First-principles data

Within DFT-PBE, W$_2$MoO$_9$ (No. 65) (remark: without LO-TO splitting) is found to have a highest Γ-point phonon frequency of 937 cm-1.